HSE06 gives Fe at an interstitial site (Fe_i) in zinc-blende ZnS (remark: a lower state may be missing; this method missed its lab check on levels) a zero-phonon energy for electron capture at a centre of charge +2 of 1.90 eV, a relaxation energy for electron capture in charge state +2 of 0.38 eV, an average vibrational quantum for electron capture by a centre of charge +2 of 34 meV, a lower bound on the electron–phonon coupling strength (Huang–Rhys S) for electron capture at defect charge +2 of 11.2, a classical electron capture barrier for charge state +2 of 1.52 eV and a photoluminescence peak energy for radiative recombination of a conduction-band electron with the defect in charge state +2 of 1.52 eV.

PBEsol on HSE06 geometries predicts that an Al-for-Hf substitution neighboring a F-for-O substitution (Al_Hf–F_O) in HZO (space group Pc, monoclinic) (polar orthorhombic phase, Hf and Zr in alternate (001) planes, charge -1, spin 1/2, on the O site with 2 Hf and 1 Zr at a mean 2.11 Å, about C1 symmetry, nucleus: Zr with 6 O at 2.05 to 2.25 Å and 1 F at 2.56 Å, with the most spin) (remark: hardly checked against measurements for such a metal; much of the isotropic part may be the PAW potential's error; the isotropic part is numerically unsure by about 3 MHz; the orbital term is left out, and may be large; the isotropic part lacks core polarization) has an isotropic component of the ⁹¹Zr hyperfine tensor of 21.5 MHz.

HSE06 ΔSCF on r²SCAN+rVV10 geometries predicts that a C atom (in a molecule with no bond to the surface; bonded to 3 H and Ga) of intact adsorbed GaMe on α-cristobalite SiO2(101) slab with single (Q3) silanols at a coverage of 4.9 nm⁻² (coverage 0.61 per nm²) (remark: not checked against measurements; at best metastable, as a reacted form is lower) has a core-level C 1s binding-energy shift (relative to C bonded to 3 H and Ga in gaseous GaMe) of -0.67 eV.

LAK on r²SCAN geometries gives an O atom (bonded to 2 Ga and 1 Zn; 2.75 Å from the defect) at interstitial H (charge -1; as a hydroxyl; nearest metals Ga at 2.5 Å, Zn at 2.6 Å, Zn at 2.7 Å, Ga at 2.7 Å and Ga at 3.6 Å) in amorphous Ga-Zn oxide (Ga:Zn = 1:1) (remark: such values missed their lab check; a learned potential made the glass; metals trap two of the electrons; includes a lasting rearrangement of the glass) a ¹⁷O quadrupolar coupling constant C_Q of 4.63 MHz.